Simulation summary

r2SCAN+rVV10 predicts that Zn-site Al (Al_Zn) in Zn2La in Fd-3m, #227 (25% Al doping) has an electronic density of states near the Fermi level (within about 0.4 eV) of 0.542 states/eV per atom.

DFT-PBEsol predicts that CeLaFe2Si2 in P4mm, #99 has an electronic density of states near the Fermi level (within about 0.4 eV) of 1.343 states/eV per atom.

r2SCAN+rVV10 predicts that N-site S (S_N) (site 3 of 4) in Ti7C3N4 in R3m, #160 (8.33% S doping) has an electronic density of states near the Fermi level (within about 0.4 eV) of 0.312 states/eV per atom.

r2SCAN+SOC gives N-site S (S_N) (next to 2 Hf, 1 Ti and 3 Zr) in ordered Hf0.25Zr0.5Ti0.25N in P2/m, #10 (12.5% S doping) an electronic density of states near the Fermi level (within about 0.4 eV) of 0.322 states/eV per atom.

GFN1-xTB (tight binding) predicts that Ti-site Bi (Bi_Ti) in a sheet of TiSe2 (8.33% Bi doping) has an electronic density of states near the Fermi level (within about 0.4 eV) of 0.952 states/eV per atom.

DFT-PBEsol gives Mn-site Cr (Cr_Mn) in MnB2 in P6/mmm, #191 (sublattice concentration 1/8) an electronic density of states near the Fermi level (within about 0.4 eV) of 0.292 states/eV per atom, a spin polarization ratio near the Fermi energy of -15.58 %, a net μ_spin per cell of 0.415 μ_B and a largest on-site spin moment of 2.135 μ_B.

DFT-PBE predicts that a neutral Ta-site vacancy (V_Ta) in ScTaMo4 in F-43m, #216 (simulation box of 24 atoms) has an electronic density of states near the Fermi level (within about 0.4 eV) of 0.818 states/eV per atom.

DFT-r2SCAN gives a neutral Sn-on-Si antisite (Sn_Si) in GeSiCSn in P63mc, #186 (simulation box of 32 atoms) an electronic density of states near the Fermi level (within about 0.4 eV) of 0.068 states/eV per atom.